Na2CrO4·4H2O (P21/c): calculated and measured properties

Density: expt.: 1.9 g/cm³ (monoclinic) | calculated: DFT (r2SCAN) 1.96 g/cm³